Computed values

(101) surface of α-cristobalite SiO2 with a single-silanol density of 4.9 nm⁻², surface O atom (bonded to Si, and to Mo of the adsorbate; 0.1 Å above the adsorbate-free surface's top heavy atom) beside the adsorbed product of the step O-MoOCl3* + H2O → O-MoCl3(OH)2* (earlier: MoOCl4 binds at O-H and loses Cl as HCl), θ = 0.61 nm⁻² | HSE06 ΔSCF on r2SCAN+rVV10 geometries (remark: its lab check passed, but had no case like this; the product may have lower forms) | O 1s core ionization energy (relative to the vacuum level of the surface with no adsorbate, calibrated using one experimental peak) 537.74 eV | O 1s binding energy shift relative to the substrate peak -0.21 eV
amorphous Al2O3 bearing 7.2 OH groups per square nanometer, surface O atom (bonded to H and Al, and to Si of the adsorbate; donating an H bond to I; 0.3 Å below the adsorbate-free surface's top heavy atom) beside reacted SiI4 (split into I3Si (on O) and I (with no bond to the surface)), θ = 0.90 nm⁻² | r2SCAN ΔSCF on r2SCAN+rVV10 geometries (remark: its lab check passed, but had no case like this; one small patch, and a learned potential made the glass; the surface is metastable, as it has a lower form; other products may be lower) | O 1s core ionization energy (relative to the vacuum level of the surface with no adsorbate, calibrated using one experimental peak) 538.05 eV | O 1s binding energy shift relative to the substrate peak 2.02 eV | ΔBE_initial(O 1s) vs. substrate peak 2.14 eV | screening component of the substrate-referenced oxygen 1s binding-energy shift -0.12 eV
hydroxylated monoclinic HfO2(-111) surface (2.3 terminal OH/nm², 2.3 bridging OH/nm²), surface O atom (bonded to 3 Hf, and to Hf of the adsorbate; 1.2 Å below the adsorbate-free surface's top heavy atom) beside the adsorbed product of the step O-H* + Hf(OtBu)4 → O-Hf(OtBu)3* + tBuOH, θ = 0.76 nm⁻² | r2SCAN ΔSCF on r2SCAN+rVV10 geometries (remark: its lab check passed, but had no case like this; the product may have lower forms) | O 1s core ionization energy (relative to the vacuum level of the surface with no adsorbate, calibrated using one experimental peak) 535.26 eV | O 1s binding energy shift relative to the substrate peak 0.05 eV | ΔBE_initial(O 1s) vs. substrate peak -0.01 eV | screening component of the substrate-referenced oxygen 1s binding-energy shift 0.06 eV
TiN(001)/a-ZrO2/TiN(001) stack with 5.2 extra O atoms per nm², O atom (bonded to 3 Zr at 2.02 to 2.16 Å; 3.9 Å into the amorphous ZrO2 from the electrode's outer plane) in a stack | r2SCAN ΔSCF (remark: atoms' shifts narrowly missed their lab check; one small model of the interface; the oxide's binding energies are probably too high) | binding energy of the oxygen 1s core level from the Fermi energy, calibrated using one experimental line 529.92 eV